crystal & space group & theory & volume [Å³ per atom] \\
\hline
Mg3VO2N2 & R-3m, No. 166 & r2SCAN meta-GGA & 9.2 \\